Calculated properties

SnPd5Ge in P4/mmm, No. 123 by r²SCAN -> phonon resistivity ρph perpendicular to c at T = 300 K 12.84 μΩ cm, phonon contribution to the c-axis resistivity at 300 K 11.22 μΩ cm, EPC constant λ 0.129, mean free path of electrons at 300 K 24.27 nm